DFT results

Task: estimate the r2SCAN result for La2Pd4InSi3 (P-4m2).
Answer: volume 19.4 Å³ per atom

Task: estimate the r2SCAN result for Sr2GdCu2NbO8 (I4/mcm, #140).
Answer: volume 12.4 Å³ per atom

Task: estimate the r2SCAN+rVV10 result for Cs2PbCl2F2 (I4/mmm).
Answer: volume 28.9 Å³ per atom

Task: estimate the r2SCAN+rVV10 result for C12H11BrN2O (P-1).
Answer: volume 10.0 Å³ per atom

Q: What does r2SCAN+U give for Sr5Fe5O14 (Pmmm, #47)?
A: The volume is 12.0 Å³ per atom.

Task: estimate the r2SCAN result for TlCu2NbS4 (Ama2).
Answer: volume 23.4 Å³ per atom

Task: estimate the r2SCAN result for ScZr6Zn2 (C2/m, #12).
Answer: volume 21.4 Å³ per atom

Q: What does r2SCAN+U give for HfMoO4 (C2/m)?
A: The volume is 12.1 Å³ per atom.